With LDA, we obtain for ScSbSe₂Te (R3m, #160) (remark: doubtful: it includes the strain energy of another functional's geometry) an enthalpy of formation of -0.87 eV/atom.
With PBE+U, we obtain for Cs2RbCo3F9 (P63/mmc) an enthalpy of formation of -2.63 eV/atom.
With PBEsol, we obtain for CoPd₃Si₄ (P4mm, #99) (remark: doubtful: it includes the strain energy of another functional's geometry) an enthalpy of formation of -0.54 eV/atom.
Calculations on ZrGeSiO₆ (P2, #3) with SevenNet-l3i5 (machine-learned potential) yield an enthalpy of formation of -2.49 eV/atom.
With WC, we obtain for Mg₂Co₃Pt₃C₂ (P-4m2, #115) (remark: doubtful: it includes the strain energy of another functional's geometry) an enthalpy of formation of -0.07 eV/atom.
Calculations on Pb₂HfTiO₆ (I4/m, #87) with PBE (remark: doubtful: it includes the strain energy of another functional's geometry) yield an enthalpy of formation of -2.36 eV/atom.
Calculations on W4STe7 (Cm) with LDA (remark: doubtful: it includes the strain energy of another functional's geometry) yield an enthalpy of formation of -0.19 eV/atom.
With r2SCAN, we obtain for Ga₈P₃NAs₄ (R3m, #160) an enthalpy of formation of -0.38 eV/atom.
Calculations on Pb2TiSnO6 (Pmm2) with TPSS (remark: doubtful: it includes the strain energy of another functional's geometry) yield an enthalpy of formation of -1.93 eV/atom.
With r2SCAN, we obtain for Nb₄BCS₂ (P-3m1, #164) (remark: doubtful: it includes the strain energy of another functional's geometry) an enthalpy of formation of -0.92 eV/atom.
Calculations on CoCu (C2/m, #12) (C2/m order) with r2SCAN (remark: doubtful: it includes the strain energy of another functional's geometry) yield an enthalpy of formation of 0.13 eV/atom.
Calculations on PbGeCS (P3m1, #156) with PBE+D3 yield an enthalpy of formation of 0.46 eV/atom.
With r2SCAN, we obtain for YLuAl₆O₁₂ (P1, #1) an enthalpy of formation of -3.32 eV/atom.
Calculations on Au₃Ag₂Cu₂Sn₂ (P3m1, #156) with MACE-MPA-0 (machine-learned potential) yield an enthalpy of formation of -0.01 eV/atom.
Calculations on TiVC (P3m1, #156) with PBEsol (remark: doubtful: it includes the strain energy of another functional's geometry) yield an enthalpy of formation of -0.56 eV/atom.
With PET-MAD-S 1.6+D3(BJ) (machine-learned potential), we obtain for In8Te2Se3S3 (P3m1) an enthalpy of formation of -0.62 eV/atom.